First-principles data

GaAlP2 (space group P21/m), neutral Ga-on-Al antisite, 32-atom cell, from the pure elements | DFT-r2SCAN | E_form: 0.14 eV
orthorhombic MgCd₄Zn₂Te₇ (space group Imm2) | r²SCAN+D3(BJ) | calculated maximum bandgap in the neighbourhood of the Fermi energy: 1.421 eV | calculated gap between the highest occupied and lowest unoccupied levels: 1.421 eV
tetragonal Ag₂TeI₄ (space group I4/m), (100)-oriented surface, 4.0 Å thin film | N12-SX | work function Φ: 5.72 eV
tetragonal CeCo₂Ge₂ (space group I4/mmm) | rMS-RPBEl (remark: doubtful: it includes the strain energy of another functional's geometry) | ΔEf: -0.60 eV per atom
K2HfH4F2 (space group Amm2) | rSCAN | hole effective mass mh* harmonically averaged over directions: 1.772 mₑ
trigonal MnFeCoNi (space group P3m1), (112̄0)-oriented surface, 7.3 Å thin film | DFT-PBEsol (remark: doubtful) | calculated energy gap: 0.00 eV
NiAl4 (space group I4/mmm), (110) surface, 3.9 Å film | DFT-HSE06 | work function Φ: 4.52 eV
rhombohedral PdNiF₆ (space group R3̄), Pt(Ni) center, 1 in every 4 substituted | DFT-r2SCAN | total magnetization of the cell: 4 μB | maximum atom-resolved spin moment: 1.776 μB